Computed values

Crystal & Symmetry & Case & Theory & Remark & Result \\
\hline
L10 PdZn & - & - & r²SCAN + Boltzmann transport & this method missed its lab check & electron-phonon resistivity at 373 K along [100] 6.30 μΩ·cm; electrical resistivity due to phonon scattering at 373 K, current along c 3.35 μΩ·cm; direction-averaged phonon-limited resistivity at 373 K 4.87 μΩ·cm \\
Ta(N(CH3)2)3N adsorbed on N-terminated ε-TaN(10-11) & - & - & rev-vdW-DF2 & - & C–H bond distance in the adsorbate 1.15 Å \\
polar orthorhombic (Pca21) Hf0.5Zr0.5O2 with Ca on 3.12% of the cation sites and compensating vacancies on 1.56% of the O sites & - & (111) film at -2% biaxial strain, one quasi-random Zr16Hf15CaO63 cell, uniform polarization reversal with the polar and spacer layers swapping roles & r²SCAN+rVV10 & not checked against measurements & activation barrier for ferroelectric switching 46.2 meV per formula unit; energy of the switched state referenced to the as-built state, dopants staying on the same sites 26.6 meV per formula unit; Ps = ΔP/2 along the c axis 52.0 μC/cm2; out-of-plane spontaneous polarization 31.0 μC/cm2 \\
amorphous In-Zn oxide (In:Zn = 2:1) & - & O atom (bonded to 2 In and 2 Zn; 3.74 Å from the defect) at an O vacancy holding two H (charge 0; as two H on metals; the missing O was bonded to 2 In and 2 Zn; nearest metals In at 2.1 Å, Zn at 2.2 Å, Zn at 2.3 Å, In at 2.3 Å and Zn at 3.3 Å) & LAK on r²SCAN geometries & such values missed their lab check; a learned potential made the glass & oxygen-17 quadrupolar coupling C_Q 2.40 MHz \\
Hf in place of Ti at the 180° domain wall on (100) in tetragonal PbTiO3 & - & with a and b clamped to SrTiO3, charge 0, defect at (0.5, 0.5, 0.5) of the non-polar parent's cell, one defect per 65 Å² of wall, wall moving held flat & r²SCAN+rVV10 & not checked against measurements & energy barrier for the domain wall to step through the defect in the easier direction 0.209 eV; migration barrier for the domain-wall step through the defect, harder direction 0.209 eV; highest overall energy barrier for domain-wall motion past the defect in the easier direction 0.398 eV; overall barrier to wall passage through the defect, higher-barrier direction 0.398 eV; Eb of the pristine domain wall (same wall area) 0.317 eV \\
SiH4* → SiH3* + H* on O-precovered, Si-terminated tetragonal MoSi2(112) (12.1 O/nm²) & - & simulation cell of 1.24 nm² in the surface plane & rev-vdW-DF2 & this method missed its lab check on clean surfaces' barriers; the surface itself rearranges; the layer has a lower arrangement that the search missed; the barrier may be too high, as the path starts above the reactants' lowest state; the layer rearranges into a higher form than its reference, and a lower one may exist; may include a further rebuilding of the surface & ETS − EIS, with the adsorbed reactant as initial state 1.29 eV; reverse barrier height, Eb,rev, from products at infinite separation on the surface 1.44 eV \\
InP & F-43m & ordered alloy with Sc on 1 of 8 In sites, neutral In7ScP8 cell of symmetry F-43m, in tension along [111], other stresses relaxed & RPBE & - & true stress at 15% tensile strain 9.12 GPa; true stress at 16.2% tensile strain 9.09 GPa; true stress at 17.5% tensile strain 8.70 GPa \\
gas-phase reaction SiH3(dmp) → SiH3 + dmp & - & dmp: 3-dimethylaminopropyl & PBE0-D3(BJ) & - & Si-C internuclear distance to the outgoing ligand in the undissociated reactant 1.890 Å; Si-N internuclear distance to the outgoing ligand in the undissociated reactant 2.758 Å; total Wiberg-Mayer bond order to the leaving ligand 0.99; relaxed force constant of the bond that breaks 268 N/m; q_Bader(LG), reactant (LG = leaving group) -0.65 e; electronic dissociation energy to unrelaxed fragments 415 kJ/mol \\